First-principles data

When the neutral V_Ca defect in InZn3Ca4 (I4/mmm, tetragonal) (32-atom cell, from the pure elements) is calculated with PBEsol (remark: doubtful), the formation enthalpy is 1.62 eV.
When NiV (Cmmm, orthorhombic) is calculated with r²SCAN, the V/N is 11.6 Å³ per atom.